DFT results

Compound & Symmetry & Functional & Lowest direct band-to-band transition energy minus band gap in DD-r2SCANH [eV] \\
\hline
CaCl$_2$CsI & I4/mcm, tetragonal & DD-r2SCANH with spin-orbit coupling & 0.00 \\